DFT results

| crystal | system | method | shortest F-Ti bond length between adsorbate and surface [Å] | shortest Si-N bond length between adsorbate and surface [Å] | largest Δr(Si–F) upon adsorption [Å] |
|---|---|---|---|---|---|
| SiF2 adsorbed on bare TiN(100) | coverage 0.86 per nm², intact | r2SCAN+rVV10 | 2.19 | 1.80 | 0.120 |